First-principles data

Calculations on Fe₃Ir in P6₃/mmc with MACE-MPA-0 (machine-learned potential) (remark: without LO-TO splitting) yield a highest-frequency Γ mode without LO–TO splitting of 175 1/cm.
With MVS, we obtain for Pd₃Fe₇ in C2/m (FM state) an electronic density of states near the Fermi level (within about 0.4 eV) of 0.801 states/eV per atom, a near-EF spin polarization of -70.14 % and a maximum site-projected spin moment of 3.146 Bohr magnetons.
Calculations on Ge₄RuP₄ in P1 (-0.75% uniaxial strain parallel to [100]) with DFT (r2SCAN) (remark: doubtful) yield an effective mass of electrons of 0.24 m0.
Calculations on KNaSrCaI₆ in R3 (+2% uniaxial strain parallel to [112̄0]) with HSEsol yield a computed VBM–CBM gap of 4.85 eV.
With HSE06+D3, we obtain for C₁₈H₁₆N₂S₄ in P1̄ a computed VBM–CBM gap of 1.52 eV.
With SCAN, we obtain for Sc₂Hf₅ZrN₈ in I4/mmm (under 6 GPa) an electronic density of states near the Fermi level (within about 0.4 eV) of 0.271 states/eV per atom.
With DFT (r2SCAN), we obtain for InGa₄N₅ in Cm (under 1.5 GPa) an effective mass of electrons of 0.14 m0.
With PET-MAD-S 1.6 (machine-learned potential), we obtain for Y₄Ge₃ in I4̄3d (under 1.5 GPa) an average volume per atom of 24.3 Å^3/atom.